Calculated properties

crystal & system & theory & net spin magnetization summed over all Se sites [electrons] & net spin magnetization summed over all Si sites [electrons] \\
\hline
c-Si & (V$_{Si}$ + Se$_{Si}$) complex, spin-1/2 center with charge +1, near-Cs symmetry & PBEsol on HSE06 geometries & 0.01 & 0.99 \\